Within TM, PbGe (Pmma) is found to have a DOS near EF (about ±0.2 eV) of 0.282 states/eV per atom and a mean Fermi speed of 7.265 10⁵ m/s.

Within r²SCAN, CSi4 (C2/m) is found to have a DOS near EF (about ±0.2 eV) of 0.059 states/eV per atom, a VRH shear modulus G of 90.02 GPa, a modulus of elasticity (Hill average) of 216.6 GPa, an isotropic Poisson ratio (VRH) of 0.203, an empirically predicted hardness HV of 13.59 GPa and a longitudinal acoustic velocity (polycrystalline average) of 9.577 km/s.

Ru3CdAl4 (Pmmm) was studied in GGA-PBEsol, where its DOS near EF (about ±0.2 eV) equals 0.315 states/eV per atom, its VRH shear modulus G equals 84.39 GPa, its modulus of elasticity (Hill average) equals 218.6 GPa, its isotropic Poisson ratio (VRH) equals 0.295, its longitudinal acoustic velocity (polycrystalline average) equals 6.122 km/s and its isotropic aggregate VS equals 3.300 km/s.

Within LAK, Lu2NS (P63/mmc) is found to have a DOS near EF (about ±0.2 eV) of 0.316 states/eV per atom.

AlLaPt (P4/nmm) was studied in HSEsol+SOC, where its DOS near EF (about ±0.2 eV) equals 0.501 states/eV per atom.

Within GGA-PBEsol, NbSiP (P4/nmm) ([001], [110] shear strain component = +1.5%) is found to have a DOS near EF (about ±0.2 eV) of 0.210 states/eV per atom, a strain energy of 0.112 meV atom⁻¹ and a shear stress component of 0.479 GPa.

SnGeSi (P3m1) was studied in revTPSS, where its DOS near EF (about ±0.2 eV) equals 0.035 states/eV per atom.

Ti6Ga2As (P-62m) was studied in OFR2, where its DOS near EF (about ±0.2 eV) equals 0.756 states/eV per atom.

TaCrC (P3m1) ((11-20)-plane biaxial strain: +1.5%) was studied in AM05, where its DOS near EF (about ±0.2 eV) equals 0.450 states/eV per atom, its mean Fermi speed equals 3.854 10⁵ m/s, its strain energy equals 8.749 meV atom⁻¹ and its mean in-plane stress σ∥ (positive = tensile) equals 7.937 GPa.

Ti5In (P4/mmm) was studied in N12, where its DOS near EF (about ±0.2 eV) equals 1.631 states/eV per atom.

Within GGA-PBEsol, BaPdSiGe2 (I4mm) ((100)-plane biaxial strain: +1%) is found to have a DOS near EF (about ±0.2 eV) of 0.380 states/eV per atom, a strain energy of 1.783 meV atom⁻¹ and a mean in-plane stress σ∥ (positive = tensile) of 1.324 GPa.

Within LDA, Hf3Ru2Ir (P4/mmm) is found to have a DOS near EF (about ±0.2 eV) of 0.514 states/eV per atom.

Ti4NiPd (P4/mmm) was studied in vdW-DF3-opt2, where its DOS near EF (about ±0.2 eV) equals 0.732 states/eV per atom.

TiRu2RhAl2 (Cmmm) (+1.2% uniaxial strain along [010]) was studied in HSE, where its DOS near EF (about ±0.2 eV) equals 0.240 states/eV per atom, its strain energy equals 1.820 meV atom⁻¹ and its σ_uniaxial (tensile > 0) equals 3.660 GPa.

Within r²SCAN, In4PAsBi2 (P-42m) (at the lattice parameters of In4PAsSb2) is found to have a DOS near EF (about ±0.2 eV) of 0.021 states/eV per atom.

La6Cu3Ni (Amm2) (+1% strain along the [010] axis, no transverse cell relaxation) was studied in GGA-PBEsol (remark: doubtful), where its DOS near EF (about ±0.2 eV) equals 1.105 states/eV per atom.

YAgCu (I4mm) was studied in HSE12s, where its DOS near EF (about ±0.2 eV) equals 0.357 states/eV per atom and its mean Fermi speed equals 6.239 10⁵ m/s.

Within LDA, rock-salt aluminium phosphide (Fm-3m) is found to have a DOS near EF (about ±0.2 eV) of 0.346 states/eV per atom and a mean Fermi speed of 6.530 10⁵ m/s.

Within LAK, Ti3Ru4Cu (Pmmm) is found to have a DOS near EF (about ±0.2 eV) of 0.608 states/eV per atom.

Within GGA-PBEsol, CaTiZnGa (F-43m) (at the lattice parameters of CaScZnGa) is found to have a DOS near EF (about ±0.2 eV) of 0.952 states/eV per atom, a mean Fermi speed of 2.252 10⁵ m/s, a spin polarisation near the Fermi level of 44.50 %, a max. atomic spin moment ms of 0.872 Bohr magnetons, a direction-averaged Drude plasma frequency of 2.958 eV and a direction-averaged ρλ of 23.54 10⁻¹⁶ Ω m².

trinickel aluminide (Ni3Al) (I4/mmm) was studied in LDA, where its DOS near EF (about ±0.2 eV) equals 1.152 states/eV per atom and its mean Fermi speed equals 1.980 10⁵ m/s.

ZnSnAs2 (R3m) was studied in GGA-PBEsol, where its DOS near EF (about ±0.2 eV) equals 0.070 states/eV per atom.

Hf6NiGe2 (P-62m) was studied in WC, where its DOS near EF (about ±0.2 eV) equals 0.949 states/eV per atom.

CsKSbF6 (P3m1) (at the lattice parameters of CsKBiF6) was studied in HSE, where its DOS near EF (about ±0.2 eV) equals 0.435 states/eV per atom.

Within v2-sregTM, CoCuIn3 (P3m1) is found to have a DOS near EF (about ±0.2 eV) of 0.391 states/eV per atom.

Within GGA-PBEsol, Cu2NiSiS4 (I-42m) (remark: not the ground state) is found to have a DOS near EF (about ±0.2 eV) of 0.694 states/eV per atom, a spin polarisation near the Fermi level of -4.20 %, a VRH shear modulus G of 30.17 GPa, a modulus of elasticity (Hill average) of 81.87 GPa, a C11 of 118.1 GPa and a C12 of 84.59 GPa.

Hg3SnSeTe3 (P4/mmm) (at the lattice parameters of Pb3SnSeTe3) was studied in OFR2, where its DOS near EF (about ±0.2 eV) equals 0.537 states/eV per atom.

Y3FeNi2 (P4/mmm) was studied in optPBE-vdW, where its DOS near EF (about ±0.2 eV) equals 0.671 states/eV per atom.

Ti3W (Pm-3n) was studied in LDA, where its DOS near EF (about ±0.2 eV) equals 1.775 states/eV per atom.

Within vdW-DF3-opt2, Si3C (P-4m2) ((001)-plane biaxial strain: -0.8%) is found to have a DOS near EF (about ±0.2 eV) of 0.143 states/eV per atom, a strain energy of 1.453 meV atom⁻¹ and a mean in-plane stress σ∥ (positive = tensile) of -1.799 GPa.

La2GaAl2Ge (P-6m2) was studied in GGA-PBEsol, where its DOS near EF (about ±0.2 eV) equals 0.442 states/eV per atom, its VRH shear modulus G equals 55.69 GPa, its modulus of elasticity (Hill average) equals 133.7 GPa, its C11 equals 162.7 GPa, its C12 equals 46.77 GPa and its C13 equals 42.61 GPa.

L10 PtCd was studied in HSE, where its DOS near EF (about ±0.2 eV) equals 0.213 states/eV per atom and its mean Fermi speed equals 12.11 10⁵ m/s.